Calculated properties

Formula & Symmetry & Functional & Average interband ε₂ between 800 and 2500 nm \\
\hline
Ba4MgSb3O12 & Im-3m & r2SCAN & 0.29 \\
orthorhombic VMo$_2$Ir$_3$ & Pmmm & r2SCAN & 35 \\
trigonal Hf$_6$ON & P$\bar{3}$1c & r2SCAN & 32 \\
tetragonal Zr$_5$SnSb$_2$ & I4/mcm & r2SCAN & 33 \\
tetragonal NbZnAl$_2$ & I$\bar{4}$m2 & r2SCAN & 17 \\
hexagonal Ba$_4$Ir$_2$CuZn & P$\bar{6}$m2 & r2SCAN+rVV10 & 25 \\
tetragonal MnCoGa$_2$ & P4/mmm & r2SCAN & 29 \\
orthorhombic Nb$_{12}$SnSb$_3$ & Pmmm & r2SCAN & 48 \\
rhombohedral Rh$_3$Zn$_2$Si$_2$ & R$\bar{3}$m & r2SCAN & 22 \\
Mo2Ga5 & P4/mbm & r2SCAN & 37 \\
tetragonal YScSn & P4/nmm & r2SCAN & 17 \\
monoclinic Au$_8$Zn$_2$Sb & C2/m & r2SCAN & 60 \\
tetragonal CaInAs & P4/nmm & r2SCAN+rVV10 & 11 \\
orthorhombic TbGa & Cmcm & r2SCAN & 23 \\
orthorhombic La$_2$PtAuGe$_4$ & Amm2 & r2SCAN & 41 \\
monoclinic ZrTaTe$_4$ & C2/m & r2SCAN+rVV10 & 16 \\
monoclinic Pt$_2$Ag$_4$Au$_5$ & C2/m & r2SCAN & 34 \\
rhombohedral Sc$_4$NiIr$_2$ & R$\bar{3}$m & r2SCAN & 25 \\
orthorhombic Rh$_6$ZnAl$_5$ & Cmmm & r2SCAN & 19 \\
tetragonal Sc$_2$Ni$_2$Rh$_4$C & I4/mmm & r2SCAN & 27 \\
trigonal LiPdCd & P3m1 & r2SCAN & 19 \\
tetragonal Ti$_2$RuPd & P4/mmm & r2SCAN & 34 \\
rhombohedral MgPd$_6$Au$_8$ & R$\bar{3}$ & r2SCAN & 32 \\
trigonal YHgTl & P$\bar{3}$m1 & r2SCAN & 30 \\